Crystal & System & Theory & d_min(Sb-Sb) in the cluster [Å] & Shortest adsorbate–O(surface) distance [Å] & Cluster net charge from Bader analysis [e] & sum of the Hirshfeld spin moments of the cluster atoms [Bohr magnetons] & Energy to detach the cluster from the support with its shape held frozen (positive if bound) [eV] \\
\hline
MgO(100)-supported Sb_6 cluster (bare support) & lowest heaped or upright form & r2SCAN+rVV10 & 2.86 & 3.11 & -0.11 & 0.0 & 1.07 \\